First-principles data

1. Ta2AlTe4 [P2_1/c, No. 14]: r²SCAN+rVV10 Fermi-level density of states 0.41 per eV per atom
2. InPt4Sc3 [R-3m, No. 166]: DFT-r2SCAN Fermi-level density of states 0.49 per eV per atom
3. TlBe2Zr2 [Cmmm, No. 65]: DFT-r2SCAN Fermi-level density of states 0.47 per eV per atom
4. MgSc2Y [I4/mmm, No. 139]: DFT-r2SCAN Fermi-level density of states 0.79 per eV per atom
5. Re4Hf9Si [P6_3/mmc, No. 194]: DFT-r2SCAN Fermi-level density of states 0.61 per eV per atom
6. CrMoTa2 [P4/mmm, No. 123]: DFT-r2SCAN Fermi-level density of states 0.87 per eV per atom
7. Sr3Rh2Pd2Sb4 [P-3m1]: r²SCAN+rVV10 Fermi-level density of states 0.50 per eV per atom
8. Am3O3S [R-3, No. 148]: DFT-r2SCAN Fermi-level density of states 0.85 per eV per atom
9. In3La [Pm-3m, No. 221]: DFT-r2SCAN Fermi-level density of states 0.58 per eV per atom
10. BiCu4Ba2Sb3 [P-4m2, No. 115]: DFT-r2SCAN Fermi-level density of states 0.32 per eV per atom
11. ZnIr2Ba [R3m, No. 160]: DFT-r2SCAN Fermi-level density of states 0.56 per eV per atom
12. AlCo6Ti [P4/mmm, No. 123]: DFT-r2SCAN Fermi-level density of states 0.47 per eV per atom
13. Ga3Pt4MnCa2 [P-4m2, No. 115]: DFT-r2SCAN Fermi-level density of states 0.34 per eV per atom
14. BaPdZnSn2 [P4/nmm]: DFT-r2SCAN Fermi-level density of states 0.40 per eV per atom
15. A15 GaMo3: DFT-r2SCAN Fermi-level density of states 0.44 per eV per atom
16. PdNbTi3 [C2/m, No. 12]: DFT-r2SCAN Fermi-level density of states 1.13 per eV per atom